Computed values

Calculations on o-ErMnO3 with DFT-HSE06 yield a formation energy of -2.9 eV per atom.

With DFT-r2SCAN, we obtain for Sr3VSb3 [Cmce] a formation energy of -1.0 eV per atom.

Calculations on MnIr4AlB2 [R-3m] with DFT-r2SCAN yield a formation energy of -0.4 eV per atom.

Calculations on Y3GaO6 [Ibca] with r²SCAN+U yield a formation energy of -3.4 eV per atom.